DFT results

(110)-oriented PdNiSb surface [F-43m, #216], thickness t = 6.2 Å; HISS; computed band gap 0.00 eV
Sc5Rh4Sn [P4/mmm, #123]; hybrid DFT (HSE06); computed band gap 0.00 eV